Computed values

We ran r²SCAN on the (103) surface of LaScSi [I4/mmm] (ending in Si over La) and found that its workfunction is 3.76 eV.

When a (111) slab of MgCu2-type SrAl₂ [Fd-3m, No. 227] (half a plane of Al termination above Sr) is calculated with r²SCAN, the workfunction is 2.22 eV.

When a (110) slab of Ta₁₂NbO₃₃ [C2, No. 5] (half a plane of O termination above O) is calculated with r²SCAN, the workfunction is 6.59 eV.

When the (201) surface of Y2Cu2In [P4/mbm] (ending in Cu over Y) is calculated with r²SCAN, the workfunction is 3.46 eV.

We ran r²SCAN on the (110) surface of Nb4CrSi3 [I4/mcm] (ending in Cr2Si2 over 2 Nb) and found that its workfunction is 4.77 eV.

We ran r²SCAN on a (0001) slab of RbAu₅ [P6/mmm, No. 191] (3 Au termination above RbAu₂) and found that its workfunction is 4.87 eV.

When the (001) surface of Nb7S12 [C2/m] (ending in 3 S over 3 Nb) is calculated with r2SCAN+rVV10, the workfunction is 6.18 eV.

We ran r²SCAN on a (100) slab of Nb₄NiSi [P4/mcc, No. 124] (Ni termination above Nb) and found that its workfunction is 4.25 eV.

We ran r²SCAN on a (111) slab of Ag₃Sn [Fm-3m, No. 225] (Ag termination above Ag and Ag) and found that its workfunction is 4.12 eV.

We ran r²SCAN on the (010) surface of Al2Ti7O15 [C2/m] (ending in Al2Ti7O15 over Al2Ti7O15) and found that its workfunction is 3.63 eV.

In experiments on YB6 (Pm-3m), the work function is 2.22 eV (Richardson work function, thermionic emission). When a (110) slab of YB₆ [Pm-3m, No. 221] (half a plane of YB₂ termination above 2 B) is calculated with r²SCAN, the workfunction is 3.82 eV.

We ran r2SCAN+rVV10 on a (010) slab of Ba₂Cu₂HfSe₅ [C2/m, No. 12] (Ba₂Cu₂HfSe₅ termination above Ba₂Cu₂HfSe₅) and found that its workfunction is 3.79 eV.